DFT results

monolayer InOCl stacked on monolayer PtTe2; r2SCAN+rVV10 with HSE06 band edges; electron barrier from the lower sheet into the upper: -0.421 eV
Ama2 Sr2SnS4(010) on I4/mcm Ba3SiO5(112), fit 2; r2SCAN+rVV10 with HSE06 band edges; valence offset (film less substrate): -0.387 eV; conduction offset (film less substrate): -1.74 eV
tetragonal CoPt(100)/rhombohedral Bi2Se3(0001); r2SCAN+rVV10 (remark: this method failed a lab check: work of separation); work of separation: 1.74 J/m²
bilayer NbPdTe5; r2SCAN+rVV10; normal stiffness: 48.7 GPa/nm; shear stiffness: 11.1 GPa/nm; gap between the layers' outermost nuclei: 2.32 Å
P212121 Rb2S5(001) on Pm-3m BaSnO3(100); r2SCAN+rVV10 with HSE06 band edges; valence offset (film less substrate): 1.37 eV; conduction offset (film less substrate): 1.54 eV
cubic Co2MnSi(211)/orthorhombic InSbS3(001); r2SCAN+rVV10 (remark: this method failed a lab check: work of separation); work of separation: 1.53 J/m²
monolayer CdCl2 stacked on monolayer WTeSe; HSE06 with r2SCAN's spin-orbit shift; theoretical lower sheet's gap: 1.49 eV; theoretical upper sheet's gap: 5.39 eV
cubic Al(110)/cubic CdTe(110); r2SCAN+rVV10 (remark: this method failed a lab check: work of separation); work of separation: 0.638 J/m²
cubic K(110)/tetragonal PbTiO3(100); r2SCAN+rVV10 (remark: this method failed a lab check: work of separation); work of separation: 0.956 J/m²
triclinic CaGe2O5(010)/cubic Si(100); r2SCAN+rVV10; shortest distance across: 1.65 Å; interface dipole: -0.327 eV
Ca3Hg2 (#127); r²SCAN; density: 5.74 g/cm³; energy above competing phases: -1 meV/atom; cohesive energy: 1.95 eV/atom; states at Fermi level: 0.72 per eV per atom
Cmcm ZrTe5(010) on Fm-3m Cu(100); r2SCAN+rVV10; work of separation: 0.999 J/m²; shortest distance across: 2.43 Å; contact potential: -0.160 eV
hexagonal Pr(0001)/tetragonal BaO2(001); r2SCAN+rVV10 (remark: this method failed a lab check: work of separation); work of separation: 6.41 J/m²
cubic K2Te(110)/tetragonal CuGaSe2(110); r2SCAN+rVV10; work of separation: 0.562 J/m²; shortest distance across: 2.69 Å; interface dipole: -2.25 eV
orthorhombic BaB2Se6(001)/cubic Mg2Ge(110); r2SCAN+rVV10 with HSE06 band edges; valence offset (film less substrate): -0.881 eV; conduction offset (film less substrate): 1.29 eV
cubic Rh(111)/tetragonal InGaP2(100) [zincblende (110)] stack; r2SCAN+rVV10 with HSE06 band edges (remark: this method failed a lab check: a barrier's change between two metals on one substrate); electron barrier: 0.424 eV; hole barrier: 1.36 eV
cubic Ba2MgWO6(100)/orthorhombic Pb2OClF(010); r2SCAN+rVV10; work of separation: 0.500 J/m²; shortest distance across: 2.59 Å; interface dipole: 0.382 eV
Ge/Ge0.53125Si0.46875 heterojunction (substrate: Si0.1875Ge0.8125(001)); HSE06 + SOC; electron barrier from the first layer into the second: -0.274 eV; hole barrier from the first layer into the second: 0.364 eV; theoretical first layer's gap: 0.710 eV; theoretical second layer's gap: 0.800 eV
hexagonal YInO3(10-10)/cubic InAs(100); r2SCAN+rVV10 with HSE06 band edges; valence offset (film less substrate): -2.66 eV; conduction offset (film less substrate): 0.621 eV
Cmcm InI(001) on Ia-3 La2O3(110); r2SCAN+rVV10 with HSE06 band edges; valence offset (film less substrate): 2.46 eV; conduction offset (film less substrate): -1.04 eV
hexagonal YSi2(10-11)/cubic LaNi2(100); r2SCAN+rVV10; work of separation: 2.72 J/m²; shortest distance across: 2.24 Å; contact potential: 0.666 eV
cubic LuMg(110)/orthorhombic Gd3GaO6(110); r2SCAN+rVV10; shortest distance across: 2.10 Å; interface dipole: 1.96 eV
tetragonal Ta3B2(111)/orthorhombic BeAl2O4(100) stack; r2SCAN+rVV10 with HSE06 band edges (remark: this method failed a lab check: a barrier's change between two metals on one substrate); electron barrier: 4.06 eV; hole barrier: 4.35 eV
tetragonal ThOS(001)/monoclinic HfS3(001); r2SCAN+rVV10; work of separation: 0.275 J/m²; shortest distance across: 3.30 Å; interface dipole: 0.152 eV
P63mc AlN(11-20) on Pnma YScO3(110); r2SCAN+rVV10; work of separation: 2.69 J/m²; shortest distance across: 1.76 Å; interface dipole: 2.02 eV
SnO monolayer/Nb(110) interface; r2SCAN+rVV10; unrelaxed work of separation: 1.57 J/m²; spacing: 2.50 Å; work function of the contact: 4.70 eV; change of vacuum level on adding the sheet: -0.864 eV
Mg/Ge(100); r2SCAN with HSE06 band edges; electron barrier: 0.408 eV; hole barrier: 0.244 eV
cubic Ag2O(100)/cubic NaBr(100); r2SCAN+rVV10; work of separation: 0.716 J/m²; shortest distance across: 2.25 Å; interface dipole: 0.552 eV
hexagonal TaB2(0001)/hexagonal MoTe2(0001); r2SCAN+rVV10; shortest distance across: 2.83 Å; interface dipole: 0.551 eV
VZn2 (#139), (109)-oriented surface; r²SCAN; work function: 4.35 eV
tetragonal ZnGa2Te4(100)/cubic InP(100); r2SCAN+rVV10; shortest distance across: 2.28 Å
Fm-3m Au(110) on Cmcm Al2TiO5(011), fit 2; r2SCAN+rVV10 (remark: this method failed a lab check: work of separation); work of separation: 0.541 J/m²